CH3CH(CH2)NCHCHNCH(CH3)CH3_ad → CH3CH(CH3)NCHCHNC(CH2)CH3_ad + H_ad on δ-Ni2Si (100) (Ni-terminated, axes b < a < c) by optB88-vdW//rev-vdW-DF2 (remark: the same calculation in rev-vdW-DF2 missed its lab check) => activation barrier from the adsorbed reactant 0.88 eV
permingeatite (Cu3SbSe4), after r2SCAN structural relaxation by LAK => mean Fermi velocity 3.25 ×10⁵ m/s